DFT results

Sn₄Pd₂Ce [Cmcm, no. 63]; DFT-r2SCAN; calculated band gap including spin-orbit coupling 0.00 eV
CuAuZn2 [I-4m2]; DFT-r2SCAN; calculated band gap including spin-orbit coupling 0.00 eV
Ba3CuAu2 [Pnma]; DFT-r2SCAN; calculated band gap including spin-orbit coupling 0.00 eV
tetragonal Hf$_{5}$Co$_{4}$Rh [P4/mmm]; DFT-r2SCAN; calculated band gap including spin-orbit coupling 0.00 eV
LaPdSn4 [Cmcm]; DFT-r2SCAN; calculated band gap including spin-orbit coupling 0.00 eV
monoclinic AuGe$_{13}$Si$_{17}$P [Pm]; DFT-r2SCAN; calculated band gap including spin-orbit coupling 0.00 eV
orthorhombic Y$_{3}$RhPt$_{2}$Al$_{2}$Sn [Amm2]; DFT-r2SCAN; calculated band gap including spin-orbit coupling 0.00 eV
rhombohedral CaAg$_{4}$Sb$_{2}$ [R$\bar{3}$m]; DFT-r2SCAN; calculated band gap including spin-orbit coupling 0.00 eV
Hf3Zr5N2 [Ibam]; DFT-r2SCAN; calculated band gap including spin-orbit coupling 0.00 eV
orthorhombic RbMnPu$_{2}$Se$_{4}$ [Cmcm]; r2SCAN+rVV10; calculated band gap including spin-orbit coupling 0.00 eV
MnPu2N2Te2 [C2/m]; DFT-r2SCAN; calculated band gap including spin-orbit coupling 0.00 eV
tetragonal Fr$_{3}$Cu$_{2}$Br$_{7}$ [I4/mmm]; r2SCAN+rVV10; calculated band gap including spin-orbit coupling 0.00 eV
monoclinic Nb$_{2}$WSe$_{6}$ [C2/m]; DFT-HSE06; calculated band gap including spin-orbit coupling 0.00 eV
Ca4Au3Ga [Pmm2]; DFT-r2SCAN; calculated band gap including spin-orbit coupling 0.00 eV
SnAs2Po4 [R-3m]; r2SCAN+rVV10; calculated band gap including spin-orbit coupling 0.00 eV
monoclinic TaCo$_{2}$B [P2$_{1}$/c]; DFT-r2SCAN; calculated band gap including spin-orbit coupling 0.00 eV